{"formula": "[Y(NH2OH)(H2O)7]³⁺ in aqueous solution", "case": "square antiprismatic, singlet, ligand bound by 1 O on N, protonated at amine N; ligand, in any protonation state: hydroxylamine", "xc": "B3LYP-D4/C-PCM with 12 explicit outer waters", "mean bond length from Y to the ligand's O on N [Å]": 2.429, "mean bond length ⟨Y–Ow⟩ [Å]": 2.414, "number of hydrogen bonds donated to outer-sphere water molecules": 14, "number of solute–outer water hydrogen bonds with the solute as acceptor": 4}